Computed values

[WC] NbSi (#63): calculated VBM–CBM gap = 0.00 eV
[r2SCAN+SOC] WRu (P-1): atomic volume = 14.7 Å3/atom
[PBEsol] WIr2Ni (#139): formation energy = -0.25 eV/atom
[r2SCAN] InGa3As2Sb2 (#160): min. optical phonon freq. at Γ (imag. as negative) = 38.30 cm-1
[HSE06] YNiHgGe2 (I-4m2): atomic volume = 18.5 Å3/atom
[PBEsol] AlPd2Ga (Cmcm), on the lattice of MgPd2Ga: room-temperature resistivity = 21.5 uOhm cm
[HSE06] Cd3PbSn2S6 (Pm): formation energy = -0.53 eV/atom
[HSEsol] NaCl-type BaO: calculated smallest direct gap = 3.231 eV; vs lab value: smallest direct gap = 3.98 eV (NaCl type, single crystal, 2 K, direct gap at X point)
[HSE06] TiTaMo2Ge2 (#99): formation energy = -0.32 eV/atom
[PET-OMAD-S (machine-learned potential)] cotunnite-type PbBr2 (#62): incompressibility = 20 GPa
[r2SCAN] Mg2Cd3S5 (#160), biaxial ε∥ = -0.75%, (0001) plane: calculated smallest direct gap = 2.151 eV
[PBEsol] Fe2Pt (#65) (remark: without LO-TO splitting): highest optical phonon frequency at Γ = 270 cm-1
[SevenNet-0 (machine-learned potential)] LaCoNiB2 (#119) (remark: without LO-TO splitting): highest optical phonon frequency at Γ = 525 cm-1
[PET-MAD-S 1.6 (machine-learned potential)] Sn2HfGeN4 (#8): incompressibility = 99 GPa
[r2SCAN] ScAu4 (#87), under uniaxial strain of +1.6% in the [110] direction: min. optical phonon freq. at Γ (imag. as negative) = 69.63 cm-1
[HSE03] TaPd2Ni (#123), -3.6% biaxial strain in (001), no Poisson relaxation: density of states N(E) averaged over approximately EF ± 0.2 eV = 0.671 states/eV per atom, spin polarization P close to the Fermi level = 75.39 %, largest local spin magnetic moment μ_spin = 0.423 μB, energy relative to the unstrained structure = 63.58 meV atom⁻¹, average in-plane stress (σxx + σyy)/2 (tensile > 0) = -21.80 GPa
[r2SCAN] rock-salt GaN, under uniaxial strain of -1% in the [001] direction: min. optical phonon freq. at Γ (imag. as negative) = 243.2 cm-1, κl,avg (300 K) = 12.64 W/m-K, lattice thermal conductivity perpendicular to the c axis at 300 K = 12.48 W/m-K, κL along the c axis at 300 K = 12.95 W/m-K, directionally averaged lattice thermal conductivity at 300 K without isotope scattering = 12.71 W/m-K; vs lab value: GaN (P63mc): thermal conductivity = 2 W/(cm K), or 200 W/(m K) (single crystal, 1e+18 carriers per cm³, in the basal plane, 298 K, n-type, laser flash), thermal conductivity = 2 W/(cm K) (single crystal, 1e+18 carriers per cm³, along c, 298 K, n-type, laser flash); unstrained GaN (P63mc): thermal conductivity = 220 W/(m K)
[r2SCAN] V4GaC2As (#187): calculated VBM–CBM gap = 0.00 eV
[optB88-vdW] Ta3Cu2 (I4/mmm), at 4 GPa: density of states N(E) averaged over approximately EF ± 0.2 eV = 0.577 states/eV per atom
[r2SCAN] V2MoN3 (#155), at the lattice parameters of Ta2MoN3: density of states N(E) averaged over approximately EF ± 0.2 eV = 0.513 states/eV per atom
[r2SCAN] PbHg4S4Se (R3m), on the lattice of CdHg4S4Se (remark: without LO-TO splitting): highest optical phonon frequency at Γ = 272 cm-1
[LDA] MgCdZnS3 (P3m1), -3.6% biaxial strain in the (0001) plane: calculated smallest direct gap = 1.423 eV
[PBEsol+D3(BJ)] SrAu (#166) (remark: doubtful: it relaxed to a cell whose proportions differ from the given one's by over 8%): formation energy = -0.47 eV/atom
[LDA] Cs2Sn2Br2Cl3I (#38) (remark: doubtful: the cell and its end members may not have kept one structure): mixing enthalpy with respect to Amm2 Cs2Sn2Cl5I and Amm2 Cs2Sn2Br5I = -4.651 meV atom⁻¹